KNa2Sb (space group Fm-3m, no. 225), (001)-plane biaxial strain: -0.8% by PBEsol → energy relative to the unstrained cell 0.525 meV/atom, mean in-plane stress, positive in tension -0.287 GPa